DFT results

Task: estimate the r2SCAN molecular dynamics result for one impact of a neutral 25 eV Xe atom on isolated h-BN monolayer (incident along the normal, on a line that passes 0.71 Å from B at the top and 0.73 Å from N at the top, slab at 0 K) (remark: not checked against measurements; one trajectory, not a mean).
Answer: final number of broken substrate bonds 0.00